Simulation summary

crystal & symmetry & theory & plasma frequency ω$_p$ [eV] & root mean square (RMS) electron velocity on the Fermi surface [×10⁵ m/s] & electrical resistivity times electron MFP [×10⁻¹⁶ Ω m²] & minimum plasma energy ħω_p [eV] & maximum Drude plasma frequency [eV] & ρ$_{0λ}$ along the best axis [×10⁻¹⁶ Ω m²] \\
\hline
AuSn4As2 & P-1 & r²SCAN+rVV10 & 5.17 & 8.11 & 16.0 & 4.54 & 5.80 & 13.0 \\